Computed values

r2SCAN meta-GGA predicts that CuCd2V2O8 (P-1) has a hole mass (at 8° from [110]) of 7.1 m_e, a hole mass (at 18° from [10−1]) of 13 m_e and a hole mass (at 21° from [1−10]) of 38 m_e.
r2SCAN meta-GGA predicts that lanthanum silver oxysulfide (P4/nmm) has a hole mass (in the ab plane) of 0.72 m_e and a hole mass (along c) of 1.5 m_e.
r2SCAN meta-GGA predicts that lithium lanthanum neptunium sulfide (Li₃La₂NpS₆) (C2/m) has a hole mass (at 7° from [10−1]) of 11 m_e, a hole mass (along b) of 17 m_e and a hole mass (at 12° from [101]) of 23 m_e.
r2SCAN meta-GGA predicts that CaMg₂TeO₆ (R3) has a hole mass (in the ab plane) of 8.0 m_e and a hole mass (along c) of 9.6 m_e.